DFT results

According to r2SCAN meta-GGA, TiAgZn₂ (Fm3̄m) has an E_f of -0.08 eV atom⁻¹. At the r2SCAN meta-GGA level, BaCa₂P₂ (P3̄m1) shows a second-order elastic constant C33 of 58.52 GPa, a second-order elastic constant C44 of 32.68 GPa, a Poisson's ratio (Voigt–Reuss–Hill average) of 0.258, a longitudinal wave velocity of the polycrystalline aggregate of 5.003 km/s, a polycrystalline transverse sound velocity of 2.858 km/s and a Debye temperature from elastic wave velocities of 301.1 K.